monoclinic Cd2(CN2)F2 (C2/m) / DFT (r2SCAN) / n-type DOS effective mass: 0.66 m_e / effective conduction band density of states (300 K): 1.4e+19 cm^-3 / splitting between the lowest and second-lowest conduction bands: 2.10 eV / effective hole mass: 1.5 m_e / valence-band density-of-states effective mass: 2.8 m_e / VB effective density of states at 300 K: 1.1e+20 cm^-3
monoclinic KEuCuH4 (P21/m) / DFT (r2SCAN) / n-type DOS effective mass: 1.1 m_e / effective conduction band density of states (300 K): 3e+19 cm^-3 / splitting between the lowest CB and the next like-spin CB: 0.19 eV / energy separation to the opposite-spin conduction band minimum: 0.40 eV / valence-band density-of-states effective mass: 49 m_e / VB effective density of states at 300 K: 8.7e+21 cm^-3
orthorhombic Cs3KBr4 (Cmmm) / r2SCAN+rVV10 / n-type DOS effective mass: 0.39 m_e / effective conduction band density of states (300 K): 6e+18 cm^-3 / splitting between the lowest and second-lowest conduction bands: 0.53 eV / effective hole mass: 2.7 m_e / valence-band density-of-states effective mass: 14 m_e / VB effective density of states at 300 K: 1.3e+21 cm^-3
monoclinic Li2ZnSnO4 (Pc) / DFT (r2SCAN) / n-type DOS effective mass: 0.39 m_e / effective conduction band density of states (300 K): 6.2e+18 cm^-3 / splitting between the lowest and second-lowest conduction bands: 2.33 eV / effective hole mass: 3.3 m_e / valence-band density-of-states effective mass: 4.5 m_e / VB effective density of states at 300 K: 2.4e+20 cm^-3
monoclinic CsMnGa2(PO4)3·2H2O (C2/c) / r2SCAN+U / n-type DOS effective mass: 0.30 m_e / effective conduction band density of states (300 K): 4.1e+18 cm^-3 / splitting between the lowest CB and the next like-spin CB: 1.32 eV / energy separation to the opposite-spin conduction band minimum: 0.10 eV / effective hole mass: 33 m_e / valence-band density-of-states effective mass: 12 m_e
orthorhombic PbV2O6 (Pnma) / DFT (r2SCAN) / n-type DOS effective mass: 12 m_e / effective conduction band density of states (300 K): 9.9e+20 cm^-3 / splitting between the lowest and second-lowest conduction bands: 0.00 eV / effective hole mass: 2.1 m_e / valence-band density-of-states effective mass: 3.1 m_e / VB effective density of states at 300 K: 1.4e+20 cm^-3
Tl2UCl6 (C2/m) / r2SCAN+U / n-type DOS effective mass: 15 m_e / effective conduction band density of states (300 K): 1.4e+21 cm^-3 / splitting between the lowest CB and the next like-spin CB: 0.00 eV / energy separation to the opposite-spin conduction band minimum: 0.88 eV / effective hole mass: 13 m_e / valence-band density-of-states effective mass: 7.3 m_e
monoclinic Na5LiFe2(CO3)2(PO4)2 (Pm) / r2SCAN+U / n-type DOS effective mass: 3.5 m_e / effective conduction band density of states (300 K): 1.7e+20 cm^-3 / splitting between the lowest CB and the next like-spin CB: 0.10 eV / valence-band density-of-states effective mass: 23 m_e / VB effective density of states at 300 K: 2.8e+21 cm^-3 / energy separation to the next valence band of the same spin: 0.09 eV
tetragonal Cs2NaUOF5 (I4mm) / r2SCAN+U / n-type DOS effective mass: 19 m_e / effective conduction band density of states (300 K): 2e+21 cm^-3 / splitting between the lowest CB and the next like-spin CB: 0.01 eV / energy separation to the opposite-spin conduction band minimum: 0.63 eV / valence-band density-of-states effective mass: 23 m_e / VB effective density of states at 300 K: 2.8e+21 cm^-3
K5U2O4F9 (C2/c) / DFT (r2SCAN) / n-type DOS effective mass: 49 m_e / effective conduction band density of states (300 K): 8.7e+21 cm^-3 / splitting between the lowest and second-lowest conduction bands: 0.00 eV / valence-band density-of-states effective mass: 19 m_e / VB effective density of states at 300 K: 2.1e+21 cm^-3 / ΔE(VB1–VB2): 0.00 eV
rhombohedral Ba2Ti7O16 (R-3) / DFT (r2SCAN) / n-type DOS effective mass: 17 m_e / effective conduction band density of states (300 K): 1.8e+21 cm^-3 / splitting between the lowest and second-lowest conduction bands: 0.00 eV / effective hole mass: 3.3 m_e / valence-band density-of-states effective mass: 6.9 m_e / VB effective density of states at 300 K: 4.5e+20 cm^-3
monoclinic TiTaO4 (Pc) / r2SCAN+U / n-type DOS effective mass: 2.5 m_e / effective conduction band density of states (300 K): 9.7e+19 cm^-3 / splitting between the lowest CB and the next like-spin CB: 0.13 eV / energy separation to the opposite-spin conduction band minimum: 0.35 eV / effective hole mass: 6.6 m_e / valence-band density-of-states effective mass: 5.1 m_e
monoclinic C4H4Cl6Ga2N2 (P21/c) / r2SCAN+rVV10 / n-type DOS effective mass: 20 m_e / effective conduction band density of states (300 K): 2.2e+21 cm^-3 / splitting between the lowest and second-lowest conduction bands: 0.00 eV / effective hole mass: 6.7 m_e / valence-band density-of-states effective mass: 6.0 m_e / VB effective density of states at 300 K: 3.7e+20 cm^-3
monoclinic K2TbTmTe4 (P2/m) / r2SCAN+rVV10 / n-type DOS effective mass: 1.1 m_e / effective conduction band density of states (300 K): 2.8e+19 cm^-3 / splitting between the lowest and second-lowest conduction bands: 0.01 eV / effective hole mass: 0.51 m_e / valence-band density-of-states effective mass: 0.98 m_e / VB effective density of states at 300 K: 2.4e+19 cm^-3
rhombohedral GeSb2Te4 (R3m) / r2SCAN+rVV10 / n-type DOS effective mass: 2.3 m_e / effective conduction band density of states (300 K): 8.9e+19 cm^-3 / splitting between the lowest and second-lowest conduction bands: 0.00 eV / effective hole mass: 0.24 m_e / valence-band density-of-states effective mass: 0.52 m_e / VB effective density of states at 300 K: 9.5e+18 cm^-3
PbAsO2F (Cmcm) / DFT (r2SCAN) / n-type DOS effective mass: 0.60 m_e / effective conduction band density of states (300 K): 1.2e+19 cm^-3 / splitting between the lowest and second-lowest conduction bands: 0.89 eV / effective hole mass: 1.1 m_e / valence-band density-of-states effective mass: 3.2 m_e / VB effective density of states at 300 K: 1.4e+20 cm^-3
PbLu2Te4 (P2/m) / r2SCAN+rVV10 / n-type DOS effective mass: 1.3 m_e / effective conduction band density of states (300 K): 3.6e+19 cm^-3 / splitting between the lowest and second-lowest conduction bands: 0.11 eV / effective hole mass: 0.45 m_e / valence-band density-of-states effective mass: 1.0 m_e / VB effective density of states at 300 K: 2.7e+19 cm^-3
24R-SiC (R3m) / DFT (r2SCAN) / n-type DOS effective mass: 1.7 m_e / effective conduction band density of states (300 K): 5.4e+19 cm^-3 / splitting between the lowest and second-lowest conduction bands: 0.36 eV / effective hole mass: 1.3 m_e / valence-band density-of-states effective mass: 2.4 m_e / VB effective density of states at 300 K: 9.5e+19 cm^-3 [experimental value: SiC (alpha, wurtzite, P63mc): hole mass 1 m_e (300 K)]
monoclinic Li3Sr2MoO6 (C2/m) / r2SCAN+U / n-type DOS effective mass: 17 m_e / effective conduction band density of states (300 K): 1.7e+21 cm^-3 / splitting between the lowest CB and the next like-spin CB: 0.08 eV / valence-band density-of-states effective mass: 18 m_e / VB effective density of states at 300 K: 1.9e+21 cm^-3 / energy separation to the next valence band of the same spin: 1.77 eV
orthorhombic CsYMnS3 (Cmcm) / r2SCAN+rVV10 / n-type DOS effective mass: 3.3 m_e / effective conduction band density of states (300 K): 1.5e+20 cm^-3 / splitting between the lowest CB and the next like-spin CB: 0.05 eV / effective hole mass: 4.9 m_e / valence-band density-of-states effective mass: 7.4 m_e / VB effective density of states at 300 K: 5.1e+20 cm^-3
trigonal K3MgMn2Cl9 (P-3m1) / r2SCAN+U+rVV10 / n-type DOS effective mass: 2.3 m_e / effective conduction band density of states (300 K): 8.6e+19 cm^-3 / splitting between the lowest CB and the next like-spin CB: 0.01 eV / effective hole mass: 4.9 m_e / valence-band density-of-states effective mass: 11 m_e / VB effective density of states at 300 K: 9.6e+20 cm^-3
rhombohedral Fr2ICl (R-3m) / r2SCAN+rVV10 / n-type DOS effective mass: 0.33 m_e / effective conduction band density of states (300 K): 4.9e+18 cm^-3 / splitting between the lowest and second-lowest conduction bands: 1.94 eV / effective hole mass: 6.6 m_e / valence-band density-of-states effective mass: 11 m_e / VB effective density of states at 300 K: 8.7e+20 cm^-3
C20H16Br2CuN8O8 (P-1) / r2SCAN+rVV10 / n-type DOS effective mass: 12 m_e / effective conduction band density of states (300 K): 1e+21 cm^-3 / splitting between the lowest CB and the next like-spin CB: 0.57 eV / energy separation to the opposite-spin conduction band minimum: 0.59 eV / effective hole mass: 5.5 m_e / valence-band density-of-states effective mass: 5.8 m_e
Ba2NpCl8 (C2/m) / r2SCAN+rVV10 / n-type DOS effective mass: 7.6 m_e / effective conduction band density of states (300 K): 5.3e+20 cm^-3 / splitting between the lowest CB and the next like-spin CB: 0.02 eV / energy separation to the opposite-spin conduction band minimum: 1.03 eV / effective hole mass: 25 m_e / valence-band density-of-states effective mass: 12 m_e